DFT results

The (001) surface of UPt (Cmcm) (9.9 Å film) was studied in PBEsol+SOC, where its density of states within about 0.2 eV of the Fermi level equals 2.616 states/eV per atom, its largest spin moment on one atom equals 1.498 μB and its largest orbital moment on one atom, in size equals 1.362 μB.

Within PBEsol, a (100) film of FePt8 (about 8 Å thick ({110} on the underlying cubic axes), with Ag for the outermost Pt) is found to have a density of states within about 0.2 eV of the Fermi level of 0.659 states/eV per atom, a spin polarisation near the Fermi level of -20.43 % and a largest spin moment on one atom of 3.236 μB.

A (110)-oriented surface of GaNZr₃ (Cmcm) (12.9 Å thick layer) was studied in r2SCAN+D3(BJ)-ATM (remark: doubtful: it includes the strain energy of another functional's geometry), where its surface energy equals 2.37 J/m2.

A (111)-oriented surface of CHf₂Ru₆ (Fm3̄m) (18.3 Å thick layer) was studied in r2SCAN+SOC, where its work function equals 4.70 eV.

Within HSEsol, the (001) surface of TiO2 (Pnma) (18.1 Å film) is found to have a computed band gap of 4.10 eV. As measured, bulk TiO2 (anatase, I41/amd) has a band gap of 3.25 eV.

Ru4Rh5 (I4/mmm) was studied in vdW-DF3-opt1 (remark: doubtful: it includes the strain energy of another functional's geometry), where its formation energy equals 0.01 eV/atom.

Within HISS, IrRhZn4Si2 (P-6m2) is found to have a density of states within about 0.2 eV of the Fermi level of 0.145 states/eV per atom.

Within r2SCAN, Bi3SbSeTe5 (Imm2) is found to have a mean distance from Bi to its 6 nearest neighbours of 3.172 Å.

FeMn₄Ni₅ (P2/m) was studied in PBEsol, where its volume equals 10.5 Å³/atom.

Nickel incorporated on the cobalt sublattice (NiCo) in BCo (I4₁/amd) (1 of 16 replaced) was studied in HSE06, where its density of states within about 0.4 eV of the Fermi level equals 0.271 states/eV per atom.

Within HISS, a (010)-oriented surface of Sc₂Te₃ (Immm) (14.4 Å thick layer) is found to have a computed smallest direct gap of 1.388 eV.

The (100) surface of Cu5Ge (Cmmm) (3.6 Å film) was studied in PBEsol, where its surface energy equals 1.58 J/m2.

Within HSE06, a neutral Ti vacancy (site 2 of 5) in Ti5Mo3N4 (Pmm2) (24-atom cell, from the pure elements) (remark: doubtful: it includes the strain energy of another functional's geometry) is found to have a formation energy of 3.60 eV.

Ag₂S₆SeV₃ (P31m) was studied in TM, where its density of states within about 0.4 eV of the Fermi level equals 0.475 states/eV per atom.

A neutral silicon monovacancy (VSi) (site 1 of 3) in Ca₂Cu₄PSi₃ (P4mm) (30-atom cell, μi = μi(pure element)) was studied in PET-MAD-S 1.6 (machine-learned potential), where its formation energy equals 1.73 eV.

Within HISS, a (101̄0)-oriented surface of As₂GaY₆ (P6̄2m) (20.3 Å thick layer) is found to have a computed band gap of 0.00 eV.

Within CHGNet 0.3.0 (machine-learned potential), Cd₂Zn₂₅ (Cm) (large pair separation) is found to have an interaction energy of the pair (negative for attraction) of -0.002 eV.

Within LDA, AsKNa₂O₄ (I4̄2m) is found to have a volume of 14.1 Å³/atom.

A (110)-oriented surface of La₂O₇Ti₂ (C2/m) (5.8 Å thick layer) was studied in HSE06, where its electron affinity equals 1.95 eV.

Zinc incorporated on the gallium sublattice (ZnGa) (site 1 of 5) in Ba₂CuGa₇ (C222) (1 of 21 replaced) was studied in r2SCAN, where its density of states within about 0.4 eV of the Fermi level equals 0.359 states/eV per atom.

Fluorine incorporated on the oxygen sublattice (FO) in Al₂CO (I4̄2d) (1 of 8 replaced) was studied in r2SCAN, where its substitution energy equals 2.82 eV.

Ge substituting for Al in MgAl2O4 spinel (Fd-3m) (1 in 16) was studied in MACE-MPA-0 (machine-learned potential), where its substitution energy equals 4.78 eV.

The (100) surface of Zr2TiN (Immm) (8.2 Å film) was studied in LDA, where its density of states within about 0.2 eV of the Fermi level equals 0.997 states/eV per atom.

Within HSE06, the (11-20) surface of Zr2B (R3m) (6.3 Å film) (remark: doubtful: it includes the strain energy of another functional's geometry) is found to have a surface energy of 2.19 J/m2.